Within PBEsol ΔSCF on r2SCAN+rVV10 geometries, an N atom (in C8H26N4Zr; bonded to H, 2 C and Zr; donating an H bond to O; one of 2 alike) of reacted Zr(NMe2)4 (turned into C8H26N4Zr (with H2 from the slab, on O)) on amorphous SiO₂ surface at a coverage of 4.1 OH per nm² (coverage 0.69 per nm²) (remark: not checked against measurements; one small patch, and a learned potential made the glass; the surface is metastable, as it has a lower form; other products may be lower) is found to have a core-level N 1s binding-energy shift (relative to N bonded to 2 C and Zr in gaseous Zr(NMe2)4) of 2.36 eV. A complex of C replacing Si and P replacing Si in β-silicon nitride (charge -1, atom: N with 1 P at 1.54 Å and 1 Si at 1.66 Å, 1.5 Å from the defect) was studied in r2SCAN ΔSCF (remark: such values missed their lab check), where its core-level N 1s binding-energy shift (relative to the same site in the perfect crystal) equals -1.71 eV, its core-level N 1s binding-energy shift (relative to the mean over N's sites in the perfect crystal) equals -1.61 eV, its initial-state part of the N 1s shift (relative to the same site in the perfect crystal) equals -1.69 eV and its final-state (screening) part of the N 1s shift (relative to the same site in the perfect crystal) equals -0.02 eV.